Task: estimate the HSE06 hybrid DFT result for a substitutional Pd dopant in cubic diamond (C) (charge -1, spin 3/2, about Td symmetry, nucleus: C with 3 C at 1.49 Å and 1 Pd at 1.87 Å, 1.87 Å from the atom with the most spin, mean of 4 alike).
Answer: ¹³C isotropic hyperfine parameter a_iso 13.6 MHz, anisotropic ¹³C HFC A_aniso (A∥ = A_iso + 2A_aniso) 13.1 MHz, atomic spin population (Voronoi partitioning) 0.329 electrons, local s-channel spin population (PAW-sphere projection) 0.013 electrons and spin-up minus spin-down p occupation in the atom's PAW sphere 0.210 electrons